Computed values

clean Cu(111) vs. methylated amorphous SiO₂ as a proxy for SiOCH, with Si-CH₃ and OH densities of 2.8 and 1.4 nm⁻², initial uptake of RuO4 with no inhibitor, precursor at 10 Pa / transition-state theory on r2SCAN+rVV10 (no better than guessing on published processes) (remark: this method missed its lab check on sticking probabilities; first steps on ideal surfaces, not a film's selectivity; one patch of a glass that a learned potential made; the slab may have a lower form; this approach missed its lab check on selectivity; uptake on Cu(111) may be too high; uptake on SiOCH may be too low) / log10 of the uptake selectivity for Cu(111) over SiOCH (ratio of rates) at 150 °C 13.2 / log10 of the uptake selectivity for Cu(111) over SiOCH (ratio of rates) at 250 °C 11.5 / log10 of the uptake selectivity for Cu(111) over SiOCH (ratio of rates) at 350 °C 10.2
electron-impact dissociative attachment of IrCl₂Br₂ gas forming IrCl₂Br and Br⁻ / CCSD(T)//ωB97X-D3(BJ) (remark: not checked against measurements; a ground state's spin is unsure) / thermochemical reaction threshold ΔE(0 K) -1.58 eV
clean TiN(100), reaction MeSO3H → O3SMe* + H* (by O-H scission, with the H going to the surface's N; MeSO3H = methanesulfonic acid), 1.16 nm² cell / RPBE//r2SCAN+rVV10 (remark: not checked against measurements; its electronic state is in doubt) / adsorbed-product state energy with respect to the isolated reactants -1.09 eV
gas-phase DI channel e⁻ + S₂F₂ → 2e⁻ + SSF⁺ + F, parent molecule: disulfur difluoride / ωB97M-V//ωB97X-D3(BJ) (remark: not checked against measurements) / thermochemical reaction threshold ΔE(0 K) 12.41 eV